When TiRbTe2 (C2/c) is calculated with r2SCAN+rVV10, the E_form is -1.0 eV atom⁻¹.

We ran DFT-r2SCAN on Ga5Ta2 (P4/mbm) and found that its E_form is -0.2 eV atom⁻¹.

We ran DFT-r2SCAN on ScCuNaCl6 (C2) and found that its E_form is -1.8 eV atom⁻¹.

When Ru5Nb2Ge (Pbam) is calculated with DFT-r2SCAN, the E_form is -0.3 eV atom⁻¹.

We ran r2SCAN+rVV10 on Sn2TeSe2 (R-3m) and found that its E_form is -0.3 eV atom⁻¹.

We ran DFT-r2SCAN on La2In3Sn3 (Pmmm) and found that its E_form is -0.6 eV atom⁻¹.

We ran DFT-r2SCAN on ScYAs2 (R-3m) and found that its E_form is -1.7 eV atom⁻¹.

We ran r2SCAN+rVV10 on C14H10CoN6O4 (Cc) and found that its E_form is -0.2 eV atom⁻¹.